DFT results

With DFT-PBE, we obtain for orthorhombic barium iodide a longest distance from I to its first shell of neighbours of 3.646 Å.